Within AM05, SrCuO6I (P312) (-0.75% uniaxial strain along [1-100]) is found to have a maximum local spin moment of 0.830 μB, an energy relative to the unstrained structure of -21.65 meV per atom and a uniaxial tensile stress (negative in compression) of -0.637 GPa.